amorphous InGaZnO$_4$ with a low mass density of 4.75 g cm⁻³, O atom (neighbours Ga at 1.83 Å (which has 4 O), Zn at 1.98 Å (4 O), In at 2.18 Å (3 O); 3.72 Å from the defect) at an O vacancy (charge 0; the missing O was bonded to 3 In; nearest metals In at 1.9 Å, In at 2.0 Å, In at 3.0 Å, Zn at 3.3 Å and In at 3.6 Å) by r2SCAN meta-GGA (remark: not checked against measurements; a learned potential made the glass; with the core hole its sign may differ) → initial-state chemical shift of the O 1s binding energy from its mean in the defect-free film -0.35 eV, ΔE$_B$(O 1s, initial state) with respect to the same site in the defect-free cell -0.26 eV
alpha-cristobalite SiO$_2$ (101) surface carrying 4.9 × 10¹⁴ single silanols/cm², band of the bend of OH bonded to Hf and Zr (the higher in wavenumber of 2 such; one mode per cell) at the reacting site after the step Hf-O-H* + ZrCl4 → Hf-O-ZrCl3* + HCl (earlier: HfCl4 binds at O-H and loses Cl as HCl, then H2O replaces the grafted group's Cl with OH, releasing HCl (three times)), lateral cell size 1.6 nm² by DFT (PBEsol) (remark: not checked against measurements; the product may have lower forms) → per-cell infrared absorption intensity for light polarized normal to the surface 100 km/mol
solid-state W$_2$Br$_8$S$_2$, molecular solid, P21/c, 2 f.u. per primitive cell by r²SCAN-D4//rev-vdW-DF2 (remark: the same calculation in rev-vdW-DF2 missed its lab check on differences between like compounds; melting and decomposition are ignored; the crystal's vibrations may need more k-points) → common logarithm of the equilibrium vapor pressure in Pa at 25 °C 0.7, common logarithm of the equilibrium vapor pressure in Pa at 75 °C 2.8, common logarithm of the equilibrium vapor pressure in Pa at 125 °C 4.3, common logarithm of the equilibrium vapor pressure in Pa at 175 °C 5.4, temperature for a sublimation pressure of 1 Torr 330 K
β-Si$_3$N$_4$(0001) functionalized with NH$_2$ at 6.0/nm² and NH at 6.0/nm², band of the antisymmetric C-H stretch of CH3 bonded to O (5 modes per cell) at the reacting site after the step N-H* + Hf(OMe)4 → N-Hf(OMe)3* + MeOH, lateral cell size 1.5 nm² by DFT (PBEsol) (remark: the product may have lower forms) → avg. bond length (stretching bonds) 1.111 Å
H_i defect in amorphous In-Ga-Zn oxide, cation ratio In:Ga:Zn = 4:1:1, 174-atom supercell, sample 7, E$_F$ at the CBM, referenced to ½H$_2$ by HSE06 hybrid DFT (remark: a learned potential made the glass; not checked against measurements) → defect formation energy at the lowest-energy site (q = -1, only the hydride counted for q = -1) 0.60 eV
unsupported 6-cation-layer (100) slab cleaved from ferroelectric o-Hf$_{0.5}$Zr$_{0.5}$O$_2$ (Pca21), P ∥ c, alternating Hf/Zr planes, 1 NH$_3$(ads)/26 Å² on each face by HSE06 on r²SCAN+rVV10 geometries (remark: this method missed its lab check; sensitive to the arrangement of H; the k-mesh can miss a band edge) → ionisation potential from the bulk valence band maximum at the positively polarised face 7.32 eV, ionization energy (IE) from the bulk VBM at the face with negative polarization charge 7.55 eV
ionization of the monoanion [YF$_4$(H$_2$O)$_3$]⁻ to the dianion [YF$_4$(OH)(H$_2$O)$_2$]²⁻ and H⁺ in aqueous media by DLPNO-CCSD(T)/CBS//B3LYP-D4 plus ωB97M-V/SMD solvation with no outer waters and a literature proton hydration energy (remark: the same calculation in ωB97M-V/SMD missed its lab check; the method's mean absolute error on like measurements is 4.4 log units) → ionisation constant pKa at 25 °C 17.0
the aqueous conversion of [Fe(C6H4O2)2(H2O)2]⁻ (distorted octahedral, sextet, ligand bound by 4 phenolic O) to [Fe(C6H4O2)(C6H5O2)(OH)(H2O)]⁻ (square pyramidal, sextet, ligand bound by 3 phenolic O, protonated at phenolic O), balanced by liquid water; ligand, in any protonation state: catecholate by LC-ωPBE-D3(BJ)/SMD//B3LYP-D4 with no outer waters (remark: not checked against measurements) → ΔG°(25 °C) 8.9 kJ/mol
Al$_2$O$_3$ (amorphous, 7.2 surface OH per nm²), F atom (bonded to Al of the surface; accepting an H bond from O) of reacted F2 (split into 2 × F (on Al)), adsorbate coverage of 0.90 per nm² by r²SCAN ΔSCF on r²SCAN+rVV10 geometries (remark: not checked against measurements; one small patch, and a learned potential made the glass; the surface is metastable, as it has a lower form; other products may be lower) → F 1s core-electron binding energy shift (ΔCEBE) relative to F bound to F in an isolated F$_2$ molecule -5.52 eV, F 1s BE shift due to initial-state effects (reference: F attached to one F in an isolated F$_2$ molecule) -3.85 eV, final-state relaxation contribution to the F 1s chemical shift referenced to F bonded to F in the free F$_2$ molecule -1.67 eV
the gas-phase dissociative electron attachment e⁻ + Co(CO)2(NO) → Co(CO)(NO)⁻ + CO by PBE0-D3(BJ)//ωB97X-D3(BJ) (remark: not checked against measurements) → 0 K thermochemical limit for the reaction -0.09 eV
titanium nitride (Fm-3m, no. 225), chlorine in an interstitial position (Cl$_{\mathrm{i}}$), most stable configuration, Cl on the site of a displaced N atom, 6 Ti and 6 N neighboring Cl, host N left off lattice positions, relative to Cl$_2$ gas by r2SCAN meta-GGA (remark: not checked against measurements; the small cell strains the interstitial, raising its energy) → solution energy E$_{sol}$ excluding zero-point energy 8.44 eV, heat of solution with zero-point correction 8.49 eV
zirconium nitride (Fm-3m, no. 225), interstitial silver diffusion by r2SCAN meta-GGA → Q$_B$(Ag, TS) from Bader charge analysis 0.12 e, μ(Ag) at the transition state 0.0 μB, V$_{rel}$ (saddle point) 26.5 Å^3, nearest silver-nitrogen distance at the transition state 1.98 Å, nearest silver-zirconium distance at the transition state 2.31 Å
hcp zirconium, crystal structure from r2SCAN by PBEsol + Boltzmann transport with a constant mean free path (remark: the same calculation in r2SCAN missed its lab check) → ordinary Hall coefficient for B ∥ a and ω$_{cτ}$ ≪ 1 at 295 K (R$_H$ < 0 for electrons) -3.66 ×10⁻¹⁰ m³/C, low-field ordinary Hall coefficient R$_H$ at 295 K for B ∥ c 1.65 ×10⁻¹⁰ m³/C, 295 K ordinary Hall coeff. (low field, avg. over directions, − for electrons, + for holes) -1.89 ×10⁻¹⁰ m³/C
SiH$_4$ adsorbed on AlN(10-10) carrying a single OH on every top-layer Al and a single H on every top-layer N, 1.08 intact molecules per nm² by r²SCAN+rVV10 (remark: the surface is metastable, as it has a lower form) → net atoms-in-molecules (Bader) charge on the adsorbate 0.01 e, shift in the local vacuum level above the surface upon adsorption 0.03 eV
CuNb$_4$Si (P4/mcc, no. 124), crystal structure from r2SCAN by r2SCAN meta-GGA → areal ballistic conductance for transport normal to the (001) plane 0.673 ×10¹⁵ S/m², areal ballistic conductance for transport normal to the (100) plane 0.413 ×10¹⁵ S/m², areal ballistic conductance for transport normal to the (110) plane 0.428 ×10¹⁵ S/m², areal ballistic conductance for transport normal to the (101) plane 0.615 ×10¹⁵ S/m², areal ballistic conductance for transport normal to the (111) plane 0.582 ×10¹⁵ S/m²
gaseous InHCl2, name: dichlorohydridoindium by binary-encounter-Bethe (BEB) theory on Hartree-Fock orbitals with an ωB97M-V threshold (remark: not checked against measurements) → maximum total electron ionization cross section σ$_{max}$ 10.2 Å², electron energy at the ionization cross section maximum 72 eV
amorphous 1:1:2 indium-gallium-zinc oxide, Zn atom (neighbours O at 1.87, 1.91 and 1.99 Å; H at 1.74 Å; nearest metal Ga at 2.98 Å; 1.74 Å from the defect) at an O vacancy holding two H (charge +2; as one H on metal and a hydroxyl; the missing O was bonded to 2 In and 2 Zn; nearest metals Zn at 1.8 Å, In at 2.1 Å, In at 2.4 Å, Zn at 3.0 Å and Ga at 3.4 Å) by r2SCAN meta-GGA (remark: such values missed their lab check; a learned potential made the glass; the sign means little, as η is near 1) → ⁶⁷Zn quadrupolar coupling constant C_Q 19.5 MHz, η (EFG) 0.90
OH⁻-induced splitting of GeH(OH)$_2$-SiH$_3$ (SiGe model cluster) at its Ge–Si bond under aqueous conditions, plus 3 explicit H2O, etchant conc. 1 M, proceeding associatively by LC-ωPBE-D3(BJ)/SMD//B3LYP-D4 (remark: this method missed its lab check) → G(product complex) − G(separated reactants) at 25 °C -15.3 kJ/mol
the aqueous cleavage of the Si-O bond of Si(OH)2F-OSi(OH)3 (a cluster model of SiO2) by H2O2 (keeping its O-O bond), 3 further explicit waters, etchant at 1 mol/L, associative path by LC-ωPBE-D3(BJ)/SMD//B3LYP-D4 (remark: this method missed its lab check) → free energy of the pre-reaction complex with respect to the isolated reactants at 25 °C 16.2 kJ/mol, free energy of TS1 (Si–O formation with H transfer) relative to the isolated reactants at 25 °C 48.7 kJ/mol, relative Gibbs energy of intermediate 1 (adduct, 25 °C, separated reactants = 0) 48.7 kJ/mol, Gibbs energy ΔG of transition state 2 (transfer of hydrogen) relative to the infinitely separated reactants at 25 °C 73.9 kJ/mol, G$_{rel}$ of intermediate 2 (adduct, 25 °C, reference: reactants at infinite separation) 75.7 kJ/mol, TS3 free energy vs. free reactants (Si-O bond rupture, 25 °C) 82.4 kJ/mol
gaseous Si(tBu)Cl3, name: (tert-butyl)trichlorosilane by ωB97M-V//ωB97X-D3(BJ) → adiabatic electron affinity E$_{ea}$ 0.19 eV
Ba + Ta system (two neutral atoms in free space), classical trajectories on the repulsive branch of the lowest potential curve found, at the stated c.m. energy by scalar-relativistic CCSD(T) (remark: not checked against measurements; less sure, as one determinant describes the pair poorly) → diffusion cross section at 100 eV 5.87 Å², diffusion cross section at 300 eV 3.79 Å², diffusion cross section at 1000 eV 2.16 Å²
the gas-phase reaction MoCl5(SMe) → MoCl5 + SMe by a collision-limit estimate on ωB97M-V//PBE0-D3(BJ) (remark: not checked against measurements; unsure, as CCSD(T) disagrees; spin-contaminated; the program warned about an electronic state) → upper bound on log10(k∞/s⁻¹) at 200 °C 12.6
bare NiAl(110), surface Ni atom (bonded to 6 Al and 3 Ni, and to N of the adsorbate; 0.1 Å below the adsorbate-free surface's top heavy atom) beside intact adsorbed N2O, coverage 1.08 per nm² by r²SCAN+rVV10 (remark: at best metastable, as a reacted form is lower) → shortest Ni–Al bond length 2.36 Å, maximum Ni–Al bond length 2.73 Å, minimum Ni–Ni bond length 2.72 Å, max. Ni-Ni bond distance 2.82 Å, r(Ni_surf–N_ads) 1.92 Å
bare W(110) slab, reaction MoCl5 → MoCl4* + Cl*, lateral cell area: 1.13 nm² by r²SCAN+rVV10 (remark: not checked against measurements) → ΔE$_{rxn}$ (separated reactants → adsorbed products) -6.95 eV